Simulation summary

Q: What does r2SCAN+D3(BJ) give for TiVBr6 [P-31m, No. 162] (at the lattice parameters of HfVBr6)?
A: The average distance from each atom to its closest neighbor is 2.541 Å and the average distance from the Ti site to its 6 nearest neighbors is 2.534 Å.

Task: estimate the r²SCAN result for In2Ga2AsP2Sb [P2, No. 3] (+2% biaxial strain parallel to (100), zero out-of-plane strain).
Answer: average distance from each atom to its closest neighbor 2.526 Å, minimum first-shell distance around In 2.606 Å and maximum first-shell In–neighbour separation r_max 2.763 Å

Q: What does r²SCAN give for Mg2CdZnSe4 [Cm] (+1.6% biaxial strain in the (001) plane, other dimensions held)?
A: The average distance from each atom to its closest neighbor is 2.551 Å, the minimum first-shell distance around Zn is 2.496 Å and the maximum first-shell Zn–neighbour separation r_max is 2.548 Å.

Task: estimate the r²SCAN result for MoCoRh5Pb [Pmmm, No. 47] (at the lattice parameters of MoCoRh5Ga).
Answer: average distance from each atom to its closest neighbor 2.596 Å and average distance from the Pb site to its 12 nearest neighbors 2.706 Å